Computed values

HSE gives a neutral Gd interstitial in CsGdTe4 (space group P4/nbm) (24-atom cell) (remark: doubtful) a net magnetic moment of the simulation cell (spin only) of 34.5 μ_B and a largest on-site spin moment of 6.905 μ_B.

AM05 gives the point defect Hg_In in delafossite InAgO2 (sublattice concentration 1/7) (remark: doubtful) a net magnetic moment of the simulation cell (spin only) of 0.982 μ_B.

RS-DDH predicts that the point defect Sb_Te in KTe (space group No. 194) (sublattice concentration 1/16) has a net magnetic moment of the simulation cell (spin only) of 1 μ_B and a largest on-site spin moment of 0.426 μ_B.

r²SCAN gives Nb substituting for Zn in chalcopyrite ZnSiAs2 (space group I-42d) (1 in 10) a net magnetic moment of the simulation cell (spin only) of 1 μ_B and a largest on-site spin moment of 0.631 μ_B.

BEEF-vdW predicts that the point defect Y_Hf in o-HfO2 (space group No. 29) (25% Y doping) has a net magnetic moment of the simulation cell (spin only) of 1 μ_B and a largest on-site spin moment of 0.243 μ_B.

BEEF-vdW gives the point defect V_O[0] (next to 3 Mg and 3 Ni) in Ni3Mg5O8 (space group No. 166) (32-site supercell) a net magnetic moment of the simulation cell (spin only) of 10.1 μ_B and a largest on-site spin moment of 1.525 μ_B.

AM05 predicts that the point defect O_F (2-fold site) in Tl4LiF5 (space group No. 87) (sublattice concentration 1/15) (remark: doubtful: the moment doesn't fit the electron count, so bands are partly filled on this k-mesh) has a net magnetic moment of the simulation cell (spin only) of 0.704 μ_B and a largest on-site spin moment of 0.220 μ_B.

MVS predicts that the point defect Cd_Al (site 1 of 2) in Al2InScN4 (space group No. 25) (sublattice concentration 1/8) (remark: doubtful) has a net magnetic moment of the simulation cell (spin only) of 0.366 μ_B and a largest on-site spin moment of 0.040 μ_B.

N12 predicts that the point defect P_S (site 1 of 2) in In8TeS2Se5 (space group No. 156) (sublattice concentration 1/6) (remark: doubtful) has a net magnetic moment of the simulation cell (spin only) of 0.124 μ_B and a largest on-site spin moment of 0.024 μ_B.

HSE predicts that the point defect Pb_Bi in HfBi2FeO6 (space group No. 14) (sublattice concentration 1/8) has a net magnetic moment of the simulation cell (spin only) of 17 μ_B and a largest on-site spin moment of 4.168 μ_B.

r²SCAN gives the point defect Bi_Te in Cd2Mg2Se3Te (space group No. 160) (sublattice concentration 1/4) (remark: doubtful: the moment doesn't fit the electron count, so bands are partly filled on this k-mesh) a net magnetic moment of the simulation cell (spin only) of 0.778 μ_B and a largest on-site spin moment of 0.238 μ_B.

r²SCAN gives the point defect Y_i[0] in Y2Be2SiO7 (space group No. 113) (48-site supercell) a net magnetic moment of the simulation cell (spin only) of 1 μ_B.

r2SCAN+D4 gives the point defect Bi_S (site 1 of 2) in CdCu2SiS3Te (space group No. 8) (sublattice concentration 1/12) a net magnetic moment of the simulation cell (spin only) of 0.996 μ_B and a largest on-site spin moment of 0.192 μ_B.

r²SCAN gives the point defect Ca_Ag in CuAg2FrSe2 (space group No. 12) (sublattice concentration 1/8) a net magnetic moment of the simulation cell (spin only) of 0.989 μ_B and a largest on-site spin moment of 0.155 μ_B.

r²SCAN gives the point defect Nb_Bi (site 2 of 2) in GeBi4Te7 (space group No. 164) (sublattice concentration 1/12) a net magnetic moment of the simulation cell (spin only) of 2 μ_B and a largest on-site spin moment of 1.604 μ_B.

HSE predicts that the point defect Pb_Ag (8-fold site) in Ag4Rb2S3 (space group No. 12) (12.5% Pb doping) (remark: doubtful) has a net magnetic moment of the simulation cell (spin only) of 0.333 μ_B and a largest on-site spin moment of 0.042 μ_B.

r2SCAN+D3(BJ) gives the point defect V_Mg[0] in B3 MgS (54-site supercell) a net magnetic moment of the simulation cell (spin only) of 2 μ_B and a largest on-site spin moment of 0.282 μ_B.

GGA-PBEsol gives the point defect V_Cl[0] (site 1 of 2) in Cs4Cl3Br (space group No. 139) (32-site supercell) a net magnetic moment of the simulation cell (spin only) of 1 μ_B and a largest on-site spin moment of 0.018 μ_B.

WC predicts that Ni substituting for Cr in NaCrSe2 (space group P-3m1) (1 in 9) has a net magnetic moment of the simulation cell (spin only) of 25 μ_B and a largest on-site spin moment of 2.805 μ_B.

mTASK gives the point defect Re_Ta in trirutile VTa2O6 (sublattice concentration 1/8) (remark: not the ground state) a net magnetic moment of the simulation cell (spin only) of 12 μ_B and a largest on-site spin moment of 2.608 μ_B.

r2SCAN+rVV10 gives the point defect Pb_Al (site 4 of 6) in Al3GaAs4 (space group No. 160) (sublattice concentration 1/18) (remark: doubtful) a net magnetic moment of the simulation cell (spin only) of 0.246 μ_B and a largest on-site spin moment of 0.027 μ_B.

GGA-PBEsol gives the point defect Co_Hg in zinc blende HgSe (sublattice concentration 1/27) (remark: doubtful: the moment doesn't fit the electron count, so bands are partly filled on this k-mesh) a net magnetic moment of the simulation cell (spin only) of 2.75 μ_B and a largest on-site spin moment of 2.038 μ_B.

GGA-PBEsol predicts that the point defect Hf_Mo in wolframite-type MoMgO4 (sublattice concentration 1/4) has a net magnetic moment of the simulation cell (spin only) of 2 μ_B and a largest on-site spin moment of 0.396 μ_B.

MS-B86bl gives the point defect V_I[0] (5-fold site) in MgLi2I4 (space group No. 65) (42-site supercell) a net magnetic moment of the simulation cell (spin only) of 1 μ_B and a largest on-site spin moment of 0.085 μ_B.

GGA-PBEsol gives the point defect Cu_i[0] in Fe2P2O7 (space group No. 14) (44-site supercell) a net magnetic moment of the simulation cell (spin only) of 31 μ_B and a largest on-site spin moment of 3.464 μ_B.

HSE gives V substituting for Cr in CrO2F2 (space group P21/c) (1 in 8) a net magnetic moment of the simulation cell (spin only) of 1 μ_B and a largest on-site spin moment of 0.653 μ_B.

r2SCAN+D4 gives the point defect V_Zn[0] (site 6 of 7) in Zn7CdO8 (space group No. 156) (64-site supercell) (remark: doubtful: the moment doesn't fit the electron count, so bands are partly filled on this k-mesh) a net magnetic moment of the simulation cell (spin only) of 1.687 μ_B and a largest on-site spin moment of 0.348 μ_B.

DFT-LDA gives the point defect Ni_Al in rhombohedral perovskite AlLaO3 (25% Ni doping) a net magnetic moment of the simulation cell (spin only) of 1 μ_B and a largest on-site spin moment of 0.736 μ_B.

TM predicts that the point defect Pd_Ge in orthorhombic MgGeN2 (sublattice concentration 1/8) has a net magnetic moment of the simulation cell (spin only) of 2 μ_B and a largest on-site spin moment of 0.774 μ_B.

HSE predicts that Li substituting for Mg in MgSO4 (space group Pmn21) (1 in 4) has a net magnetic moment of the simulation cell (spin only) of 1 μ_B and a largest on-site spin moment of 0.531 μ_B.

r2SCAN+D3(BJ) gives the point defect H_i[0] in TiSiO4 (space group No. 216) (24-site supercell) a net magnetic moment of the simulation cell (spin only) of 1 μ_B and a largest on-site spin moment of 0.921 μ_B.

DFT-LDA predicts that the point defect V_In[0] (site 1 of 3) in AlIn6PAs6 (space group No. 44) (28-site supercell) (remark: doubtful) has a net magnetic moment of the simulation cell (spin only) of 0.000 μ_B and a largest on-site spin moment of 0.000 μ_B.